Computed values

CaV2O2F8 (space group C2/m) by r2SCAN+rVV10 -> V 3d orbital occupancy per atom 2.8, VBM-referenced center of mass of the occupied V 3d partial DOS -2.76 eV, O 2p orbital occupancy per atom 4.3, VBM-referenced center of mass of the occupied O 2p partial DOS -1.02 eV, F 2p orbital occupancy per atom 5.6, VBM-referenced center of mass of the occupied F 2p partial DOS -2.14 eV
Ru₆Ta₅Zr (space group #10) by r2SCAN -> Zr 4d orbital occupancy per atom 3.0, normalized first moment of the occupied Zr 4d projected density of states about EF -3.38 eV, Ta 5d orbital occupancy per atom 3.8, normalized first moment of the occupied Ta 5d projected density of states about EF -3.19 eV, Ru 4d orbital occupancy per atom 7.3, normalized first moment of the occupied Ru 4d projected density of states about EF -3.20 eV
GaRh₂LaAs (space group #129) by r2SCAN -> As 4p orbital occupancy per atom 3.4, normalized first moment of the occupied As 4p projected density of states about EF -4.45 eV
Pb₃Po₂At₂ (space group #12) by r2SCAN+rVV10 -> At 6p orbital occupancy per atom 5.2, VBM-referenced center of mass of the occupied At 6p partial DOS -2.39 eV
Tl3Re2OCl10 (space group I4/mmm) by r2SCAN+rVV10 -> O 2p orbital occupancy per atom 4.6, VBM-referenced center of mass of the occupied O 2p partial DOS -5.94 eV, Cl 3p orbital occupancy per atom 5.3, VBM-referenced center of mass of the occupied Cl 3p partial DOS -3.17 eV
NiTiZr (space group #62) by r2SCAN -> Zr 4d orbital occupancy per atom 3.2, normalized first moment of the occupied Zr 4d projected density of states about EF -1.84 eV, Ti 3d orbital occupancy per atom 2.9, normalized first moment of the occupied Ti 3d projected density of states about EF -1.76 eV, Ni 3d orbital occupancy per atom 8.7, normalized first moment of the occupied Ni 3d projected density of states about EF -2.67 eV
RnF₄ (space group #14) by r2SCAN+rVV10 -> Rn 6p orbital occupancy per atom 3.2, VBM-referenced center of mass of the occupied Rn 6p partial DOS -4.28 eV, F 2p orbital occupancy per atom 5.5, VBM-referenced center of mass of the occupied F 2p partial DOS -3.13 eV
Pd₄MgY₂Ge₃ (space group #115) by r2SCAN -> Ge 4p orbital occupancy per atom 3.1, normalized first moment of the occupied Ge 4p projected density of states about EF -3.22 eV
In₂PdY (space group #63) by r2SCAN -> In 5p orbital occupancy per atom 2.2, normalized first moment of the occupied In 5p projected density of states about EF -2.76 eV
C9H15N3O6S (space group P-1) by r2SCAN+rVV10 -> N 2p orbital occupancy per atom 3.9, VBM-referenced center of mass of the occupied N 2p partial DOS -7.37 eV, S 3p orbital occupancy per atom 3.9, VBM-referenced center of mass of the occupied S 3p partial DOS -3.20 eV
FeMnVTi (space group #99) by r2SCAN -> Ti 3d orbital occupancy per atom 3.0, normalized first moment of the occupied Ti 3d projected density of states about EF -1.89 eV, V 3d orbital occupancy per atom 3.9, normalized first moment of the occupied V 3d projected density of states about EF -2.21 eV, Mn 3d orbital occupancy per atom 5.9, normalized first moment of the occupied Mn 3d projected density of states about EF -2.24 eV
CaGeS₂ (space group #31) by r2SCAN -> Ge 4s orbital occupancy per atom 1.9, VBM-referenced center of mass of the occupied Ge 4s partial DOS -6.67 eV, Ge 4p orbital occupancy per atom 1.8, S 3p orbital occupancy per atom 4.9, VBM-referenced center of mass of the occupied S 3p partial DOS -2.92 eV
Y8GeTe4S3 (space group R-3m) by r2SCAN+rVV10 -> Y 4d orbital occupancy per atom 2.2, Ge 4s orbital occupancy per atom 1.3, normalized first moment of the occupied Ge 4s projected density of states about EF -8.75 eV, Ge 4p orbital occupancy per atom 3.2, normalized first moment of the occupied Ge 4p projected density of states about EF -2.25 eV, Te 5s orbital occupancy per atom 1.6
In₂YEu (space group #123) by r2SCAN -> In 5s orbital occupancy per atom 1.2, normalized first moment of the occupied In 5s projected density of states about EF -5.60 eV, In 5p orbital occupancy per atom 2.1, normalized first moment of the occupied In 5p projected density of states about EF -1.83 eV
Au₆Ag₆Ba (space group #71) by r2SCAN -> Ba 5p orbital occupancy per atom 6.0, normalized first moment of the occupied Ba 5p projected density of states about EF -13.88 eV, Ag 4d orbital occupancy per atom 9.9, normalized first moment of the occupied Ag 4d projected density of states about EF -4.66 eV, Au 5d orbital occupancy per atom 9.8, normalized first moment of the occupied Au 5d projected density of states about EF -4.52 eV
ZnNbTi₃ (space group #12) by r2SCAN -> Ti 3d orbital occupancy per atom 3.0, normalized first moment of the occupied Ti 3d projected density of states about EF -1.17 eV, Nb 4d orbital occupancy per atom 4.6, normalized first moment of the occupied Nb 4d projected density of states about EF -1.49 eV, Zn 3d orbital occupancy per atom 9.9, normalized first moment of the occupied Zn 3d projected density of states about EF -7.16 eV